RhPd3 [No. 47] was studied in PBEsol, where its Fermi-surface average of v_F equals 2.358 10⁵ m/s, its spin polarization around the Fermi energy equals 1.33 % and its ΔE (vs. Pmmn phase) equals -51.09 meV per atom.